PBEsol+U+V run on orthorhombic MnAlSbO5 (Pbam, #55), element: Mn finished: average linear-response Hubbard U = 7.55 eV, average metal–ligand intersite Hubbard V from linear response = 1.15 eV, PBEsol+U+V d-orbital weight at the VBM = 6 %